Computed values

Calculations on a nanosheet of ferrous chloride (FeCl2) with PET-OMat-S (machine-learned potential) (remark: doubtful: it includes the strain energy of another functional's geometry) yield a formation energy per atom of -0.90 eV per atom.
With HSE06, we obtain for CoAgCu4 (Amm2, No. 38) (superlattice with a 1 + 1 repeat) (remark: doubtful: it includes the strain energy of another functional's geometry) a formation energy per atom of 0.13 eV per atom.
With HSE06, we obtain for Al2AsP (P-3m1, No. 164) (superlattice with a 2 + 2 repeat) a formation energy per atom of -0.37 eV per atom.
With MACE-MPA-0 (machine-learned potential), we obtain for CoNiSi (Pnma) a formation energy per atom of -0.49 eV per atom.
Calculations on ZnCdSb2P2 (Pm, No. 6) (superlattice with a 1 + 1 repeat) with PET-OMat-S (machine-learned potential) yield a formation energy per atom of 0.17 eV per atom.
With r²SCAN+D3(BJ), we obtain for AuSF (C2/m) a formation energy per atom of -0.48 eV per atom.
With PET-OMat-S (machine-learned potential), we obtain for hexagonal iron germanide (P6/mmm, No. 191) a formation energy per atom of -0.14 eV per atom.
Calculations on RbCuC2 (P4/mmm, No. 123) with PET-MAD-S 1.6+D3(BJ) (machine-learned potential) yield a formation energy per atom of 0.24 eV per atom.
Calculations on Hg5ZnS2Te4 (P3m1, No. 156) with WC (remark: doubtful: it includes the strain energy of another functional's geometry) yield a formation energy per atom of -0.20 eV per atom.
Calculations on Mg4Ta2Pd3Pt3 (Pmma) (2 + 2 superlattice) with r²SCAN+SOC (remark: doubtful: it includes the strain energy of another functional's geometry) yield a formation energy per atom of -0.67 eV per atom.
Calculations on La2MnRh2 (Immm, No. 71) with PBEsol yield a formation energy per atom of -0.42 eV per atom.
Calculations on WV4Al (F-43m, No. 216) with MACE-MPA-0 (machine-learned potential) yield a formation energy per atom of 0.01 eV per atom.